Simulation summary

At the DFT (r2SCAN) level, cubic CaLaPdAg in F-43m shows a mean Bader effective charge Q_B of Ca of 1.32 e, a mean Bader effective charge Q_B of La of 1.38 e, a mean Bader effective charge Q_B of Pd of -1.54 e and a mean Bader effective charge Q_B of Ag of -1.16 e.

According to DFT (r2SCAN), tetragonal ZrPd3Zn2 in P4/mmm has a mean Bader effective charge Q_B of Zr of 1.38 e, a mean Bader effective charge Q_B of Pd of -0.76 e and a mean Bader effective charge Q_B of Zn of 0.45 e.

At the r2SCAN+rVV10 level, orthorhombic RaGdCuTe3 in Cmcm shows a mean Bader effective charge Q_B of Ra of 1.45 e, a mean Bader effective charge Q_B of Gd of 1.74 e, a mean Bader effective charge Q_B of Cu of 0.17 e and a mean Bader effective charge Q_B of Te of -1.12 e.

At the DFT (r2SCAN) level, orthorhombic SrMgAl in Imm2 shows a mean Bader effective charge Q_B of Sr of 1.26 e, a mean Bader effective charge Q_B of Mg of 0.85 e and a mean Bader effective charge Q_B of Al of -2.10 e.

According to DFT (r2SCAN), cubic ordered MgIn0.5Ga0.5 in Fm-3m has a mean Bader effective charge Q_B of Mg of 1.51 e, a mean Bader effective charge Q_B of In of -1.68 e and a mean Bader effective charge Q_B of Ga of -1.34 e.

According to DFT (r2SCAN), hexagonal BaAg2Ga in P6_3/mmc has a mean Bader effective charge Q_B of Ba of 1.26 e, a mean Bader effective charge Q_B of Ag of -0.55 e and a mean Bader effective charge Q_B of Ga of -0.17 e.

According to DFT (r2SCAN), hexagonal Ti6AuSb2 in P-62m has a mean Bader effective charge Q_B of Ti of 1.07 e, a mean Bader effective charge Q_B of Au of -2.55 e and a mean Bader effective charge Q_B of Sb of -1.93 e.

According to DFT (r2SCAN), Sc2Co5SnB2 in P4/mbm has a mean Bader effective charge Q_B of Sc of 1.56 e, a mean Bader effective charge Q_B of Co of -0.41 e, a mean Bader effective charge Q_B of Sn of 0.05 e and a mean Bader effective charge Q_B of B of -0.56 e.

At the DFT (r2SCAN) level, monoclinic HfZr2Fe2Pd2As4 in Pm shows a mean Bader effective charge Q_B of Hf of 1.70 e, a mean Bader effective charge Q_B of Zr of 1.60 e, a mean Bader effective charge Q_B of Fe of 0.12 e, a mean Bader effective charge Q_B of Pd of -0.51 e and a mean Bader effective charge Q_B of As of -1.03 e.

At the DFT (r2SCAN) level, YMnInS3 in Pnma shows a mean Bader effective charge Q_B of Y of 2.03 e, a mean Bader effective charge Q_B of Mn of 1.14 e, a mean Bader effective charge Q_B of In of 0.65 e and a mean Bader effective charge Q_B of S of -1.27 e.

At the DFT (r2SCAN) level, Y2AuZn3Ga4 in P-4m2 shows a mean Bader effective charge Q_B of Y of 1.68 e, a mean Bader effective charge Q_B of Au of -1.16 e, a mean Bader effective charge Q_B of Zn of -0.32 e and a mean Bader effective charge Q_B of Ga of -0.31 e.

At the r2SCAN+rVV10 level, cubic Cs2PoCl6 in Fm-3m shows a mean Bader effective charge Q_B of Cs of 0.88 e, a mean Bader effective charge Q_B of Po of 1.99 e and a mean Bader effective charge Q_B of Cl of -0.63 e.